DFT results

amorphous SiCN:H dielectric whose H atomic fraction is 39% (represented by Si<sub>36</sub>N<sub>22</sub>C<sub>28</sub>H<sub>54</sub>), reaction Si-CH3 + HCl → Si-Cl + CH4 of one molecule with one Si-CH3 bond, a single typical 1.86 Å bond between the attacked Si (bound to 2 N, 2 C) and the leaving C (bound to 3 H, 1 Si, angles to the bond 110°, 110°, 113°)
functional: r2SCAN+rVV10
remark: this method missed its lab check on reaction energies; the glass is a bond-switching model
free energy of reaction (each gas at 1 bar, with the by-product removed to the gas, 25 °C): -1.20 eV
free energy of reaction (each gas at 1 bar, with the by-product removed to the gas, 400 °C): -1.16 eV
free energy of reaction (each gas at 1 bar, with the by-product removed to the gas, 900 °C): -1.08 eV

glassy Si<sub>2</sub>N<sub>2</sub>O, reaction Si-O + NH3 → Si-NH2 + H-O of one molecule with one Si-O bond, cleavage of one 1.67 Å bond chosen for a low-lying product, between an attacked Si bonded to 2 O and 2 N and a leaving O bridging 2 Si at an angle of 89°
functional: r2SCAN+rVV10
remark: this method missed its lab check on reaction energies; a learned potential made the glass; other bonds change too
free energy of reaction (each gas at 1 bar, 25 °C): 0.57 eV
free energy of reaction (each gas at 1 bar, 400 °C): 1.22 eV
free energy of reaction (each gas at 1 bar, 900 °C): 2.04 eV

glassy Si<sub>4</sub>O<sub>5</sub>N<sub>2</sub>, reaction Si-O + H2O → Si-OH + H-O of one molecule with one Si-O bond, attack on Si bonded to 2 O and 2 N, cleaving one 1.65 Å bond to O that bridges 2 Si at 91°, site chosen for low TS energy
functional: r2SCAN+rVV10
remark: this method missed its lab check on reaction energies; a learned potential made the glass
free energy of reaction (each gas at 1 bar, 25 °C): -0.65 eV
free energy of reaction (each gas at 1 bar, 400 °C): -0.02 eV
free energy of reaction (each gas at 1 bar, 900 °C): 0.76 eV

BPSG oxide with atomic ratios B/Si = 3/14 and P/Si = 2/14 (simulation cell Si<sub>28</sub>B<sub>6</sub>P<sub>4</sub>O<sub>75</sub>), reaction Si-O + H2 → Si-H + H-O of one molecule with one Si-O bond, one typical bond, r = 1.61 Å, θ(Si–O–Si) = 137°, nearest neighbors of attacked Si: 4 O, of leaving O: 2 Si
functional: r2SCAN+rVV10
remark: this method missed its lab check on reaction energies; the glass is a bond-switching model
free energy of reaction (each gas at 1 bar, 25 °C): 1.92 eV
free energy of reaction (each gas at 1 bar, 400 °C): 2.36 eV
free energy of reaction (each gas at 1 bar, 900 °C): 2.94 eV